a single Rh adatom at an A step (with a square microfacet), with Co in every second site of its edge, of Rh(111) | RPBE (remark: the added element's arrangement is assumed) | energy change for attachment to the step from the lower terrace, relative to the terrace site: -1.023 eV
a single Ru adatom at a close-packed step of fcc Co(100) | r2SCAN+rVV10 (remark: the adatom is metastable, as it's lower once it enters or rearranges the surface) | energy change for attachment to the step from the lower terrace, relative to the terrace site: -0.653 eV
single Al adatom at an Ge-substituted A-type step of Al(111), with every second edge atom replaced by Ge | r2SCAN+rVV10 (remark: the adatom is metastable, as it's lower once it enters or rearranges the surface; the added element's arrangement is assumed) | energy change for attachment to the step from the lower terrace, relative to the terrace site: -0.610 eV
a single Cu adatom at a close-packed step, with Al in every second site of its edge, of Cu(100) | GGA-PBEsol (remark: the added element's arrangement is assumed) | energy change for attachment to the step from the lower terrace, relative to the terrace site: -0.417 eV
a single Ir adatom at a B step (with a triangular microfacet) of Ir(111) | GGA-PBEsol | energy change for attachment to the step from the lower terrace, relative to the terrace site: -1.296 eV
single Cu adatom at a close-packed step on the Mo(110) surface | RPBE | energy change for attachment to the step from the lower terrace, relative to the terrace site: -0.452 eV
lone Ag adatom at an A-type step edge on the Ag(111) surface | GGA-PBEsol | energy change for attachment to the step from the lower terrace, relative to the terrace site: -0.536 eV
single Ru adatom at an A step (square microfacet) of Ru(0001) whose edge carries Sn in every third site | r2SCAN+rVV10 (remark: the adatom is metastable, as it's lower once it enters or rearranges the surface; functionals disagree on its spin; the slab's magnetism may be an artefact; the added element's arrangement is assumed) | energy change for attachment to the step from the lower terrace, relative to the terrace site: -1.229 eV